Calculated properties

We ran r²SCAN+rVV10 on TlMgPuCl$_6$ [P$\bar{3}$1c] and found that its volume is 29.9 Å³/atom.
We ran r²SCAN+rVV10 on Sr$_2$CaSnH$_2$ [Cmcm] and found that its electron mass (along c) is 0.13 m_e, its electron mass (along b) is 0.51 m_e and its electron mass (along a) is 0.65 m_e.
We ran r2SCAN meta-GGA on AlTi$_2$V$_2$N$_3$ [P6$_3$/mmc] and found that its resistivity times mean free path along worst axis is 91.8 ×10⁻¹⁶ Ω m².
When ScSn$_2$ [I4$_1$/amd] is calculated with r2SCAN meta-GGA, the nearest neighbours (Sn–Sn) is 2.95 Å and the nearest neighbours (Sc–Sn) is 3.04 Å.
When CaAuIn$_3$ [P2$_1$/m] is calculated with r2SCAN meta-GGA, the mean Bader basin volume (Ca) is 15.8 Å³, the mean Bader basin volume (Au) is 29.6 Å³ and the mean Bader basin volume (In) is 27.0 Å³.
We ran r2SCAN meta-GGA on NbWCr$_4$ [F$\bar{4}$3m] and found that its elastic constant (C11) is 334 GPa, its elastic constant (C12) is 232 GPa and its elastic constant (C44) is 95.7 GPa.
When Na$_3$AgU$_2$Te$_6$ [C2/m] is calculated with r²SCAN+rVV10, the volume is 30.9 Å³/atom.
We ran r2SCAN meta-GGA on Ti$_2$AuIn [Pmmn] and found that its nearest neighbours (Ti–Ti) is 2.84 Å and its nearest neighbours (Au–In) is 2.88 Å.
We ran r²SCAN+U on Cs$_4$UGe$_8$O$_{20}$ [P2$_1$/c] and found that its electron mass (along b) is 0.50 m_e, its electron mass (at 11° from the normal to the bc plane) is 0.51 m_e and its electron mass (at 11° from c) is 0.52 m_e.
When CaAgF$_6$ [P$\bar{1}$] is calculated with r2SCAN meta-GGA, the elastic constant (C45) is -2.7 GPa, the elastic constant (C46) is -2.2 GPa and the elastic constant (C56) is 12.0 GPa.
We ran r2SCAN meta-GGA on Y$_2$CoCuAl$_4$ [Amm2] and found that its states at the Fermi level is 0.41 per eV per atom.
We ran r2SCAN meta-GGA on Sr$_2$Zn$_4$SnSi$_3$ [P$\bar{4}$m2] and found that its electrons per atom (filled shells, Si 3p) is 3.9 and its band centre from the Fermi level (filled shells, Si 3p) is -2.98 eV.